Task: estimate the r²SCAN result for cubic Laves phase YCo<sub>2</sub>.
Answer: lowest zone-center optical phonon frequency (negative if imaginary) 124.4 cm⁻¹

Task: estimate the GGA-PBEsol result for cubic LiBa<sub>2</sub>O<sub>6</sub>Br (No. 225) (remark: doubtful).
Answer: static dielectric constant ε<sub>0</sub> 24

Q: What does PET-OMat-S (machine-learned potential) give for tetragonal Ba<sub>4</sub>CuAuSb<sub>2</sub> (No. 123)?
A: The average volume per atom is 36 Å³ per atom.

Q: What does SevenNet-l3i5 (machine-learned potential) give for orthorhombic La<sub>6</sub>GaPb<sub>2</sub> (No. 38) (remark: doubtful: it relaxed to a cell whose proportions differ from the given one's by over 8%)?
A: The lowest zone-center optical phonon frequency (negative if imaginary) is 28.39 cm⁻¹.

Task: estimate the r²SCAN result for tetragonal Ti<sub>3</sub>WAl<sub>2</sub> (No. 123).
Answer: DOS near E<sub>F</sub> (about ±0.2 eV) 0.589 states/eV per atom

Q: What does evGW@r2SCAN give for orthorhombic ZnSnAsP (No. 24)?
A: The calculated minimum direct band gap is 1.175 eV.

Task: estimate the SOGGA result for trigonal VPt<sub>3</sub>Se<sub>6</sub>Te<sub>2</sub> (No. 156) (remark: doubtful: it includes the strain energy of another functional's geometry).
Answer: enthalpy of formation -0.4 eV/atom

Q: What does LDA give for cubic CuInSn (No. 216) (remark: without LO-TO splitting)?
A: The top zone-centre optical mode is 163 cm⁻¹.

Q: What does LDA give for 4H-Ag (+1.5% shear deformation between [1-100] and [11-20])?
A: The DOS near E<sub>F</sub> (about ±0.2 eV) is 0.271 states/eV per atom and the average electron speed at the Fermi level is 13.98 10⁵ m/s.

Task: estimate the PET-OMat-S+D3(BJ) (machine-learned potential) result for orthorhombic Ca<sub>2</sub>CdPSb (No. 36) (-0.5% strain applied along the [100] axis).
Answer: average volume per atom 26 Å³ per atom

Q: What does r²SCAN give for PbZn2SeTe2 (P3m1)?
A: The hole effective mass m<sub>h</sub>* harmonically averaged over directions is 0.392 m_0.

Q: What does r2SCAN+rVV10 give for CdClI (P21/m)?
A: The enthalpy of formation is -1.2 eV/atom.

Q: What does SevenNet-l3i5 (machine-learned potential) give for orthorhombic MnLi<sub>4</sub>Au (No. 65) (remark: not the ground state)?
A: The bulk modulus K is 51 GPa.

Q: What does DSH give for trigonal CsPbInCl<sub>6</sub> (No. 149) ((0001) in-plane biaxial strain of -1.5%)?
A: The calculated minimum direct band gap is 6.531 eV.

Task: estimate the vdW-DF2 result for HfNi5As (P4/mmm) (on the lattice of TiNi5As).
Answer: calculated band gap E<sub>g</sub> 0.0 eV

Q: What does HSE give for Ti5Cu3Co2 (P3m1)?
A: The magnetization M is 0.4 μB/atom.